Calculated properties

Within PET-OMat-S (machine-learned potential), InGaAsBi (Pmm2) (remark: without LO-TO splitting) is found to have a highest Γ-point phonon frequency of 196 1/cm.